Calculated properties

Compound & Space group & Case & Functional & Remark & Result \\
\hline
amorphous In-Zn mixed oxide with a molar In-to-Zn ratio of 1:5 & - & O atom (bonded to 1 In and 3 Zn; to 1 In and 4 Zn without the defect; 3.05 Å from the defect) at interstitial H (charge -1; as H on metal; nearest metals Zn at 1.6 Å, Zn at 1.8 Å, Zn at 2.2 Å, Zn at 3.3 Å and Zn at 3.3 Å) & HSE06 on r2SCAN geometries & such values missed their lab check; a learned potential made the glass; usually not the lowest form at this charge; includes a lasting rearrangement of the glass; the sign means little, as η is near 1 & ¹⁷O quadrupolar coupling constant C_Q -1.62 MHz \\
sphalerite-type GaN with P on 4.17% of the anion positions & - & stress-free, Ga48P2N46 cell & r2SCAN & not checked against measurements & a lattice parameter 4.538 Å \\
Mn transport along the coincidence interface of Cu(111) with TaN(0001) of WC type, Ta-terminated & - & matched at 4:3 surface cells, rotated by 30°, TaN strained by -0.6% and -0.6% & PBEsol & the same calculation in r2SCAN missed its lab check; an idealized interface & relative stability of substitutional Mn (energy above the lowest-energy Mn state there) 0.00 eV; relative energy of the substitutional Mn–vacancy pair on Cu sites, referenced to the most stable Mn state there 0.79 eV \\
reaction Mo(N(CH3)2)4(NH2)* + H* → Mo(N(CH3)2)3(NH2)* + HN(CH3)2* on Mo/N-terminated β-Mo2N(001) & - & - & harmonic transition-state theory on RPBE//rev-vdW-DF2 & - & 200 °C forward rate constant per site at unit coverages, log10(k/s⁻¹) 2.0; 300 °C forward rate constant per site at unit coverages, log10(k/s⁻¹) 3.9; 400 °C forward rate constant per site at unit coverages, log10(k/s⁻¹) 5.3; log10 of the reverse rate constant in s⁻¹ at 300 °C, per site at unit coverages -8.0 \\
β-phase Ga2O3 (010) facet with a hydroxyl layer of 5.8 terminally bound and 5.8 bridge-bonded OH per nm² & - & surface O atom (bonded to 2 Ga, and to Al of the adsorbate; 1.8 Å below the adsorbate-free surface's top heavy atom) beside the adsorbed product of the step O-H* + AlMe2(OiPr) → O-AlMe(OiPr)* + CH4, coverage 0.73 per nm² & r2SCAN+rVV10 & the product may have lower forms & min. O-Ga bond distance 1.81 Å; length of the longest oxygen–gallium bond 1.93 Å; d(O–Al_ads) 1.81 Å \\
Si–Si scission by aqueous N(CH3)4⁺/OH⁻ in SiH2(OH)-SiH3 (Si cluster model) & - & 3 further explicit waters, etchant at 1 mol/L, its parts already together, associative path & ωB97M-V/SMD//B3LYP-D4 & this method missed its lab check & reactant complex (RC) electronic energy relative to infinitely separated reactants -80.0 kJ mol⁻¹; electronic energy of TS1 (Si–O bond formation) relative to the isolated reactants -34.2 kJ mol⁻¹; first-intermediate (adduct) electronic energy relative to the free reactants -59.4 kJ mol⁻¹; electronic energy of TS2 (Si–Si bond cleavage) relative to separated reactants -55.5 kJ mol⁻¹; INT2 electronic energy relative to infinitely separated reactants (bond broken, new substituent on the central atom) -79.6 kJ mol⁻¹; electronic energy of the third transition state (hydrogen transfer) with respect to the separated reactants -68.4 kJ mol⁻¹ \\
bare GaAs(110) & - & reaction GaCl3(g) → GaCl2* + Cl* (dissociative adsorption; GaCl2 goes to the As atom and Cl to the Ga atom) at two bonded surface atoms (bare Ga and bare As), 1.35 nm² cell & transition-state theory on r2SCAN+rVV10 & this method missed its lab check on barriers & log10 of the surface reaction rate constant in s⁻¹, starting from the adsorbed state, at 400 °C 6.8; log10 of the surface reaction rate constant in s⁻¹, starting from the adsorbed state, at 550 °C 7.9; log10 of the surface reaction rate constant in s⁻¹, starting from the adsorbed state, at 700 °C 8.7 \\
monoclinic HfO2 & - & nitrogen–copper defect pair (N_{O}–Cu_{i}), charge +2, on the O site with 3 Hf at 2.04 to 2.14 Å & r2SCAN & - & average Bader charge of 2 O atoms 2.1 Å from the defect center -1.19 e; net Bader charge of one hafnium atom located 2.2 Å from the centre of the defect 2.58 e; net Bader charge of one hafnium atom located 2.4 Å from the centre of the defect 2.64 e; net Bader charge of one hafnium atom located 2.6 Å from the centre of the defect 2.63 e; average Bader charge of 2 O atoms 2.7 Å from the defect center -1.35 e; net Bader charge of one oxygen atom located 2.8 Å from the centre of the defect -1.24 e \\
surface reaction NH3* + O* → NH2* + OH* on the Al-terminated Ni2Al3(10-11) surface & - & - & harmonic transition-state theory on RPBE//rev-vdW-DF2 & - & 200 °C forward rate constant per site at unit coverages, log10(k/s⁻¹) 9.2; 300 °C forward rate constant per site at unit coverages, log10(k/s⁻¹) 9.6; 400 °C forward rate constant per site at unit coverages, log10(k/s⁻¹) 10.0; log10 of the reverse rate constant in s⁻¹ at 300 °C, per site at unit coverages 7.8 \\
gaseous CH2=CHCN & - & name: acrylonitrile & G0W0@ωB97X-D3(BJ)//ωB97X-D3(BJ) & not checked against measurements & electron binding energy of occupied level 8, numbered downward from the highest with degenerate levels taken together 21.6 eV; electron binding energy of occupied level 9, numbered downward from the highest with degenerate levels taken together 26.1 eV; electron binding energy of occupied level 10, numbered downward from the highest with degenerate levels taken together 28.6 eV \\
monoclinic ZrO2 & P21/c & chlorine–silicon defect pair (Cl_{O}–Si_{Zr}), charge 0, spin 1/2, on the O site with 3 Zr at a mean 2.09 Å, about C1 symmetry, nucleus: O with 4 Zr at 2.14 to 2.30 Å, 3.83 Å from the atom with the most spin & r2SCAN on HSE06 geometries & this charge is never the stable one; in a test radical the isotropic part was over 25% off the all-electron value & a_iso(¹⁷O) -3.04 MHz; A_dip(¹⁷O) (A∥ = A_iso + 2A_dip) -3.07 MHz \\
TiN(100) with O on N sites, 2.8 per nm², starting from the bare surface & - & recoil ejection of TiO2 from the surface, kick along the outward normal to the group TiO2 as a whole with ligands that it shared with its neighbours, which has 3 Ti-N and 8 O-Ti bonds to the surface and whose Ti lies 0.22 Å below the highest atom, 0.71 nm² cell at 0 K, one trajectory after a recoil of 16.18 eV & r2SCAN molecular dynamics & - & outward normal displacement Δz of TiO2 at 8.63 fs 0.530 Å; outward normal displacement Δz of TiO2 at 17.86 fs 1.05 Å; outward normal displacement Δz of TiO2 at 27.6 fs 1.54 Å; outward normal displacement Δz of TiO2 at 40.03 fs 2.07 Å; outward normal displacement Δz of TiO2 at 53.67 fs 2.56 Å; outward normal displacement Δz of TiO2 at 69.93 fs 3.06 Å \\
silicon (100) surface (2×1) whose dimers each carry one hydrogen atom and one OH group, with all the groups on the same side of the row & - & F atom (in a molecule with no bond to the surface; bonded to H; accepting an H bond from O, donating an H bond to O) of intact adsorbed HF, coverage 0.85 per nm² & r2SCAN on r2SCAN+rVV10 geometries & the surface is metastable, as it has a lower form & ground-state partial charge on F from Bader analysis -0.81 e; q_Bader(F) with the core hole (hole charge included) 0.00 e; adsorbate Bader electron gain in the core-hole state (overstates charge transfer) 0.14 \\
4H-SiC & P63mc & substitutional mercury impurity at the silicon site, 4H polytype, charge -1, spin 1/2, on the hexagonal site of Si, about C1 symmetry, nucleus: Si with 4 C at 1.85 to 1.89 Å, 1.85 Å from the atom with the most spin & PBEsol on HSE06 geometries & - & Voronoi spin population of the atom 0.015 electrons \\
dissociation of adsorbed SiH3Cl into adsorbed SiH3 and adsorbed Cl on the Si-terminated (011) surface of IrSi (b < a < c setting) precovered with 7.6 Si per nm² & - & 1.57 nm² cell & RPBE//rev-vdW-DF2 & the reactant is unbound in this method, so this means little & activation energy (E_a) relative to the adsorbed reactant state 0.69 eV \\
gaseous TiF4(OH2) & - & name: aquatetrafluorotitanium & binary-encounter-Bethe (BEB) theory on G0W0 levels//ωB97X-D3(BJ) & not checked against measurements & Maxwellian EII rate coefficient at kT_e = 2 eV 3.1e-17 m³/s; Maxwellian EII rate coefficient at kT_e = 3 eV 5.2e-16 m³/s; Maxwellian EII rate coefficient at kT_e = 5 eV 5.8e-15 m³/s; Maxwellian EII rate coefficient at kT_e = 10 eV 4.5e-14 m³/s \\
the aqueous cleavage of the Ge-F bond of Ge(OH)3-F by HF2⁻ & - & 3 further explicit waters, etchant at 1 mol/L, associative path & r2SCAN-D4/SMD//B3LYP-D4 & this method missed its lab check & relative Gibbs energy of the pre-reactive complex (25 °C, separated reactants as zero) -7.4 kJ mol⁻¹; free energy of TS1 (Ge–F formation with H transfer) relative to the isolated reactants at 25 °C 5.1 kJ mol⁻¹; ΔG of the adduct intermediate with respect to the separate reactants at 25 °C -24.4 kJ mol⁻¹; Gibbs free energy of TS2 (Ge–F bond cleavage with H transfer) relative to the separated reactants at 25 °C 1.5 kJ mol⁻¹; free energy of the product complex with respect to the isolated reactants at 25 °C -23.3 kJ mol⁻¹ \\
reaction Ru(acac)2(CO)2* → Ru(CH3C(O)CHC(CH2)O)(acac)(CO)2* + H* on Ru(10-15) precovered with 8.9 H per nm² & - & 1.69 nm² cell, acac: acetylacetonate & harmonic transition-state theory on r2SCAN+rVV10//rev-vdW-DF2 & the same calculation in rev-vdW-DF2 missed its lab check on clean surfaces' barriers; any barrier to entering the layer is left out; may be too fast, as any rise to the separated fragments isn't counted & decadic logarithm of the reactive sticking coefficient at 300 °C in the absence of blocking by the layer 0.0 \\
Si0.5Ge0.5(100) p(2×2), clean, with buckled (asymmetric) dimers & - & etch step (*Ge)(*GeF)(*Si)SiF → (*Ge)(*Si)SiF2 + *Ge (F moving from its neighbour; once the site has reacted with 1 F2), 1.22 nm² cell & transition-state theory on rev-vdW-DF2//r2SCAN+rVV10 & r2SCAN+rVV10 missed its lab check on barriers; one random arrangement of the alloy & barrier-crossing rate constant at 25 °C, expressed as log10(k/s⁻¹) -3.1; barrier-crossing rate constant at 250 °C, expressed as log10(k/s⁻¹) 3.8; barrier-crossing rate constant at 600 °C, expressed as log10(k/s⁻¹) 7.4 \\
amorphous InGaZnO4 with 6.9 OH/nm² & - & band of the O-H stretch of weakly hydrogen-bonded OH bonded to Ga (one mode per cell) at the reacting site before the step O-H* + WF6 → O-WF5* + HF, 1.2 nm² cell & r2SCAN+rVV10 & one small patch, and a learned potential made the glass & mean length of the bonds involved in the stretch 0.969 Å; Cartesian interatomic force constant along the bond 47.1 eV/Å²; H···O hydrogen-bond length 2.21 Å \\
TiN(001)/m-ZrO2(010)/TiN(001) (+5.5 O/nm²) & - & Ti atom (bonded to 1 O at 2.05 Å and 5 N at 2.08 to 2.15 Å; bonded to the added O; 4.2 Å into the electrode from the electrode's other outer plane) at interstitial O (2.4 Å into the electrode from the electrode's outer plane) in a stack & LAK ΔSCF on r2SCAN geometries & atoms' shifts narrowly missed their lab check; one small model of the interface; includes a wider rearrangement of the stack; atoms move off their sites & ΔE_B(Ti 2p) relative to the same atom in the defect-free system 0.11 eV \\
Cu2 cluster adsorbed on the clean (001) surface of monoclinic WO3 & - & unreacted with the surface & rev-vdW-DF2 & the same calculation in r2SCAN+rVV10 missed its lab check; the two forms lie at unlike depths, so it's no preference of shape & total energy difference, heaped or upright configuration minus flat-lying configuration 1.58 eV \\
amorphous Ga-Zn mixed oxide with a molar Ga-to-Zn ratio of 5:1 & - & O atom (bonded to 3 Ga at 1.81 to 2.00 Å), defect-free, quenched sample 6 & r2SCAN & such values missed their lab check; a learned potential made the glass & ¹⁷O quadrupolar coupling constant C_Q 5.05 MHz; EFG tensor asymmetry 0.58 \\
amorphous In-Ga-Zn oxide (In:Ga:Zn = 2:1:2) & - & O atom (bonded to 3 In; 3.87 Å from the defect) at an O vacancy with one H 3.5 Å away (charge -1; as H on metal; the missing O was bonded to 1 In, 1 Ga and 1 Zn; the metals nearest to the vacant site are Zn at 1.7 Å, In at 1.9 Å, In at 2.4 Å, Zn at 3.3 Å and In at 3.4 Å) & LAK on r2SCAN geometries & such values missed their lab check; a learned potential made the glass; it may ionize in a larger cell; metals trap two of the electrons, and in HSE06 such forms are almost never as stable as charge +1 & ¹⁷O quadrupolar coupling constant C_Q -2.63 MHz \\